DFT results

1. In2TeSe2 (I41md): strained cells' levels (r2SCAN, without spin-orbit coupling) valence-band deformation potential 1.0 eV
2. CuCd2AlTe4 (I-42m): strained cells' levels (r2SCAN, without spin-orbit coupling) valence-band deformation potential 1.5 eV
3. AgAlGeSe4 (I-4): strained cells' levels (r2SCAN, without spin-orbit coupling) valence-band deformation potential 1.2 eV
4. Ga4GeAs2Te (I-42m): strained cells' levels (r2SCAN, without spin-orbit coupling) valence-band deformation potential 2.2 eV
5. Cu2SiTe3 (Cc): strained cells' levels (r2SCAN, without spin-orbit coupling) valence-band deformation potential 2.3 eV
6. Sr4BiNTe (I4mm): strained cells' levels (r2SCAN, without spin-orbit coupling) valence-band deformation potential 1.6 eV
7. Mg2CdSe3 (Cc): strained cells' levels (r2SCAN, without spin-orbit coupling) valence-band deformation potential 1.7 eV
8. SbSe2 (C2/m): strained cells' levels (r2SCAN, without spin-orbit coupling) valence-band deformation potential 2.3 eV